## Sc3Pd2Ni (P-3m1), (10-10) facet, 3.9 Å film
r2SCAN results
work function: 2.9 eV

## ScPt2Zn (I-4m2), (100) facet, 7.6 Å film
SCAN+rVV10 results
work function: 4.4 eV

## SrRhGe3 (I4mm), (100) facet, 6.6 Å film
MGGAC results
work function: 3.8 eV

## Ni8N (Fm-3m), (111) facet, 12.3 Å film
r2SCAN results
work function: 5.1 eV

## HfNbInC (P-3m1), (11-20) facet, 6.4 Å film
r2SCAN results
work function: 3.5 eV

## RuCo4Al5, (101)-oriented slab, about 11 Å thick ({510} on the underlying cubic axes), with Cu for the outermost Al
r2SCAN results
remark: doubtful
work function: 4.4 eV

## AgCuO2 (P21/c), (010) surface, 4.9 Å film
rev-vdW-DF2 results
work function: 5.3 eV

## TiCoNiZn (F-43m), (110) surface, 6.1 Å film
r2SCAN results
work function: 4.6 eV

## BaMg3 (Fm-3m), (110) surface, 22.0 Å film
HSE06 results
work function: 2.6 eV

## Ru2PtNiAl4 (P4/mmm), (110) facet, 8.5 Å film
HSE06 results
work function: 4.9 eV

## TiNb2As (I-4), (110) facet, 14.4 Å film
optB88-vdW results
work function: 3.8 eV

## Ta2InSe2S2 (Imm2), (100) surface, 5.1 Å film
TM results
remark: doubtful
work function: 4.4 eV

## La2Ni3Si2 (C2/m), (001) facet, 11.9 Å film
HSE06 results
work function: 3.6 eV

## AgGa2AsSe2 (I-4m2), (100) facet, 8.0 Å film
PBEsol results
work function: 4.6 eV

## ScNbP (Pnma), (010) facet, 7.1 Å film
PBEsol results
work function: 3.6 eV

## Ti2ZnN (P63/mmc), (10-10) facet, 10.3 Å film
PBEsol results
work function: 4.0 eV

## Nb2AgF12, 2D sheet
PBEsol results
work function: 8.4 eV

## FeCo4Ge, (100)-oriented slab, about 15 Å thick (on the ordered crystal's own axes), with Ir for the outermost Co
r2SCAN results
remark: doubtful
work function: 5.1 eV

## TiRh4Al5 (P4/mmm), (110) facet, 6.3 Å film
HSE06 results
work function: 4.5 eV

## HfV6Sn6 (P6/mmm), (10-11) facet, 4.1 Å film
PBEsol results
work function: 4.5 eV

## ZrW4Mo5 (P4/mmm), (101) facet, 9.3 Å film
PBEsol results
work function: 4.1 eV

## Sc3Sb2Te, (010)-oriented slab, about 12 Å thick ({110} on the underlying cubic axes), with Nb for the outermost Sb
rVV10 results
work function: 3.8 eV

## iron chromium sulfide (C2/m), (010) facet, 6.2 Å film
PBEsol results
remark: doubtful
work function: 5.2 eV

## Nb4W3Mo4 (C2/m), (110) facet, 13.3 Å film
HISS results
work function: 4.4 eV

## AgSeO3, neutral Se-on-Ag antisite defect in a sheet, 20-atom cell
BLYP results
work function: 5.3 eV

## Y3Pt2Ni, (110) film, about 12 Å thick ({110} on the underlying cubic axes)
HSE03 results
work function: 3.2 eV

## Nb4ZnSnC2 (P-6m2), (11-20) facet, 4.8 Å film
HSE06 results
work function: 3.9 eV

## Mg3PdGa2Al3 (P-62m), (10-10) facet, 5.9 Å film
rev-vdW-DF2 results
work function: 4.1 eV

## HfNbAg (P4/nmm), (100) facet, 8.5 Å film
r2SCAN+D3(BJ)-ATM+SOC results
work function: 3.7 eV

## CoPt (I41/amd), (101) facet, 10.0 Å film
HSE06 results
remark: doubtful
work function: 4.5 eV

## Pt3Sn (P63/mmc), (0001) facet, 9.2 Å film
r2SCAN results
work function: 5.2 eV

## Fe5Pd7 (C2/m), (100) facet, 19.8 Å film
PBEsol results
work function: 4.5 eV